At the optB88-vdW//rev-vdW-DF2 level, the reaction Hf(CpH)(NH2)* → Hf(CpH)* + NH2* on Hf/N-terminated HfN(100) (remark: the same calculation in rev-vdW-DF2 missed its lab check) shows an activation barrier from the adsorbed reactant of 1.20 eV.
At the r2SCAN+rVV10//rev-vdW-DF2 level, Ni(CO)4 adsorbate on delta-Ni2Si(100) indexed with b < a < c, Ni termination, precovered with I at 4.8 nm⁻² (1.05 nm² cell) (remark: the same calculation in rev-vdW-DF2 missed its lab check on clean surfaces; the layer rearranges into a higher form than its reference, and a lower one may exist; it may split as it lands; an adsorbed state may be short-lived) shows a change in adsorption energy from the clean surface (positive if weaker) of -0.19 eV.
At the r2SCAN+rVV10//rev-vdW-DF2 level, Al(Me-amd)(C2H5)2 adsorbed on Al/Ru-terminated RuAl(110) (Me-amd: N,N'-dimethylacetamidinate) (remark: the same calculation in rev-vdW-DF2 missed its lab check on binding energies; the slab's lower magnetic state isn't used) shows a harmonic free energy of adsorption at 10 Pa (200 °C) of -1.06 eV, a harmonic free energy of adsorption at 10 Pa (300 °C) of -0.70 eV and a harmonic free energy of adsorption at 10 Pa (400 °C) of -0.33 eV.
At the r2SCAN+rVV10 level, the reaction Fe(hfac)2* → Fe vacancy + Fe(hfac)2(g) at a top Fe atom (originally bonded to 5 Cl) on (10-14) FeCl2 (1.50 nm² cell) (remark: not checked against measurements; includes a rearrangement of the surface; the vacancy's form may be peculiar to r2SCAN+rVV10) shows a desorption energy of the etch product of 1.21 eV.